Simulation summary

Calculations on K substituting for Sr in SrAgCu2Sb2 in P-3m1 (1 in 4) with r²SCAN+D3(BJ)+SOC (remark: doubtful: it includes the strain energy of another functional's geometry) yield a substitutional energy of 1.5 eV.